DFT results

PET-OMat-S+D3(BJ) (machine-learned potential) gives an atomically thin sheet of ScSbSe₂Te [No. 160] (3 layers) a cleaving energy of 0.43 J m⁻².

LAK gives an atomically thin sheet of PdSeO₃ [No. 11] (1 layer) (remark: doubtful: it includes the strain energy of another functional's geometry) a cleaving energy of 0.29 J m⁻².